Compound & Space group & System & Theory & Remark & Result \\
\hline
Ca2ZnNi2 & Immm & +1.6% biaxial strain in the (100) plane & HSE & - & volume 19.8 Å³/atom \\
SnRh₂Ba & #166 & - & SCAN+rVV10 & - & density of states within about 0.2 eV of the Fermi level 0.682 states/eV per atom; mean Fermi velocity 4.664 10⁵ m/s \\
Co₄AgNb & #216 & - & PBEsol+SOC & doubtful & magnetic moment 0.47 μB/atom \\
Ti4PAsBiSb & P2/m & +3% biaxial strain in the (001) plane & vdW-DF3-opt1 & - & density of states within about 0.2 eV of the Fermi level 0.639 states/eV per atom; energy relative to the unstrained cell 15.66 meV/atom; mean in-plane stress, positive in tension 4.417 GPa \\
Ga3Al2AsSb4 & Imm2 & - & PET-OMat-S (machine-learned potential) & - & bulk modulus 48 GPa \\
Si3GeTe4I4 & P1 & -2.25% biaxial strain in the (010) plane & r2SCAN+D3(BJ) & - & lowest optical phonon at the zone centre (negative if imaginary) 30.95 cm⁻¹ \\
InRuMg & #47 & - & r2SCAN-L & - & density of states within about 0.2 eV of the Fermi level 0.683 states/eV per atom; mean Fermi velocity 4.221 10⁵ m/s \\
AgAlS2 & P3m1 & +0.5% biaxial strain in the (10-10) plane & PET-OMAD-S (machine-learned potential) & - & energy relative to the unstrained cell 0.419 meV/atom; mean in-plane stress, positive in tension 0.798 GPa \\